Calculated properties

We ran DFT-PBEsol on NiPt₂Co [R3m, no. 160] and found that its Drude plasma energy ħω_p along the c axis is 5.106 eV, its directionally averaged resistivity–mean free path product is 6.138 10⁻¹⁶ Ω m², its product of resistivity and electron mean free path in the ab plane is 5.044 10⁻¹⁶ Ω m² and its ρλ along the c-axis is 10.85 10⁻¹⁶ Ω m².
We ran DFT-PBEsol on AlPtCoTi [P4mm, no. 99] (in the unit cell of TiRuPtAl) (remark: doubtful) and found that its Drude plasma energy ħω_p along the c axis is 2.817 eV and its ρλ along the c-axis is 19.22 10⁻¹⁶ Ω m².
When Ni₂Pt [P3̄m1, no. 164] is calculated with DFT-PBEsol, the Drude plasma energy ħω_p along the c axis is 6.409 eV, the directionally averaged resistivity–mean free path product is 4.671 10⁻¹⁶ Ω m², the product of resistivity and electron mean free path in the ab plane is 4.518 10⁻¹⁶ Ω m² and the ρλ along the c-axis is 5.008 10⁻¹⁶ Ω m².
We ran DFT-PBE on WRhCo2 [P4/mmm] (on the lattice of TaRhCo2) and found that its Drude plasma energy ħω_p along the c axis is 4.035 eV, its directionally averaged resistivity–mean free path product is 14.88 10⁻¹⁶ Ω m², its product of resistivity and electron mean free path in the ab plane is 16.09 10⁻¹⁶ Ω m² and its ρλ along the c-axis is 12.93 10⁻¹⁶ Ω m².
When AlCuCo₂ [P6̄m2, no. 187] (in the unit cell of Co₂AgAl) is calculated with DFT-PBE, the Drude plasma energy ħω_p along the c axis is 4.600 eV, the directionally averaged resistivity–mean free path product is 10.47 10⁻¹⁶ Ω m², the product of resistivity and electron mean free path in the ab plane is 9.722 10⁻¹⁶ Ω m² and the ρλ along the c-axis is 12.39 10⁻¹⁶ Ω m².
We ran PBE+rVV10L on L10 FeNi [P4/mmm, no. 123] and found that its Drude plasma energy ħω_p along the c axis is 6.226 eV, its directionally averaged resistivity–mean free path product is 7.150 10⁻¹⁶ Ω m², its product of resistivity and electron mean free path in the ab plane is 6.795 10⁻¹⁶ Ω m² and its ρλ along the c-axis is 7.983 10⁻¹⁶ Ω m².
When PdMn [P6₃/mmc, no. 194] is calculated with DFT-PBE (remark: not the ground state), the Drude plasma energy ħω_p along the c axis is 6.037 eV, the directionally averaged resistivity–mean free path product is 8.911 10⁻¹⁶ Ω m², the product of resistivity and electron mean free path in the ab plane is 9.959 10⁻¹⁶ Ω m² and the ρλ along the c-axis is 7.362 10⁻¹⁶ Ω m².
When CoPdPt [P3m1] (on the lattice of CoPdNi) is calculated with DFT-PBE, the Drude plasma energy ħω_p along the c axis is 6.032 eV, the directionally averaged resistivity–mean free path product is 5.816 10⁻¹⁶ Ω m², the product of resistivity and electron mean free path in the ab plane is 4.966 10⁻¹⁶ Ω m² and the ρλ along the c-axis is 8.848 10⁻¹⁶ Ω m².
When Co₃Al [P6̄m2, no. 187] (in the unit cell of FeCo₃) is calculated with DFT-PBE, the Drude plasma energy ħω_p along the c axis is 4.531 eV, the directionally averaged resistivity–mean free path product is 9.682 10⁻¹⁶ Ω m², the product of resistivity and electron mean free path in the ab plane is 8.010 10⁻¹⁶ Ω m² and the ρλ along the c-axis is 16.62 10⁻¹⁶ Ω m².
We ran DFT-PBE on NiFe₂Cr [P4mm, no. 99] and found that its Drude plasma energy ħω_p along the c axis is 4.299 eV, its directionally averaged resistivity–mean free path product is 7.545 10⁻¹⁶ Ω m², its product of resistivity and electron mean free path in the ab plane is 6.626 10⁻¹⁶ Ω m² and its ρλ along the c-axis is 10.44 10⁻¹⁶ Ω m².
We ran DFT-PBEsol on NbVC [P3m1, no. 156] (remark: doubtful) and found that its Drude plasma energy ħω_p along the c axis is 2.893 eV.
We ran DFT-PBEsol on Al₃NiRhCo [P4mm, no. 99] (remark: doubtful) and found that its Drude plasma energy ħω_p along the c axis is 4.154 eV.
We ran DFT-PBEsol on Ru₃Mn [P4/mmm, no. 123] (in the unit cell of MnFe₃) and found that its Drude plasma energy ħω_p along the c axis is 7.325 eV, its directionally averaged resistivity–mean free path product is 4.330 10⁻¹⁶ Ω m², its product of resistivity and electron mean free path in the ab plane is 3.915 10⁻¹⁶ Ω m² and its ρλ along the c-axis is 5.494 10⁻¹⁶ Ω m².
We ran DFT-PBE on AlCuTi₂ [P4/mmm, no. 123] and found that its Drude plasma energy ħω_p along the c axis is 3.094 eV, its directionally averaged resistivity–mean free path product is 9.106 10⁻¹⁶ Ω m², its product of resistivity and electron mean free path in the ab plane is 7.272 10⁻¹⁶ Ω m² and its ρλ along the c-axis is 18.37 10⁻¹⁶ Ω m².
When MnFe2Pt [P-6m2] is calculated with DFT-PBE (remark: doubtful), the Drude plasma energy ħω_p along the c axis is 3.810 eV, the directionally averaged resistivity–mean free path product is 6.786 10⁻¹⁶ Ω m², the product of resistivity and electron mean free path in the ab plane is 6.165 10⁻¹⁶ Ω m² and the ρλ along the c-axis is 8.498 10⁻¹⁶ Ω m².
When Nb₂VCN₂ [I4mm, no. 107] is calculated with DFT-PBE (remark: doubtful), the Drude plasma energy ħω_p along the c axis is 4.270 eV and the ρλ along the c-axis is 11.29 10⁻¹⁶ Ω m².
When L10 FePd [P4/mmm] is calculated with DFT-PBE, the Drude plasma energy ħω_p along the c axis is 6.283 eV, the directionally averaged resistivity–mean free path product is 8.085 10⁻¹⁶ Ω m², the product of resistivity and electron mean free path in the ab plane is 7.615 10⁻¹⁶ Ω m² and the ρλ along the c-axis is 9.223 10⁻¹⁶ Ω m².
When AlB2-type CrB₂ (at a pressure of 8 GPa) is calculated with DFT-PBE, the Drude plasma energy ħω_p along the c axis is 6.238 eV, the directionally averaged resistivity–mean free path product is 6.847 10⁻¹⁶ Ω m², the product of resistivity and electron mean free path in the ab plane is 7.581 10⁻¹⁶ Ω m² and the ρλ along the c-axis is 5.737 10⁻¹⁶ Ω m².